Task: estimate the HSE06 on r²SCAN geometries result for an O atom (bonded to 3 In; 2.92 Å from the defect) at an O vacancy holding one H (charge +1; as H on metal; the missing O was bonded to 3 Ga; nearest metals Ga at 1.7 Å, Ga at 1.9 Å, Ga at 2.2 Å, In at 3.2 Å and Ga at 3.7 Å) in In-Ga-O in the amorphous phase (In:Ga at. ratio 1:2) (remark: such values missed their lab check; a learned potential made the glass; includes a lasting rearrangement of the glass).
Answer: quadrupole coupling C_Q of ¹⁷O 5.72 MHz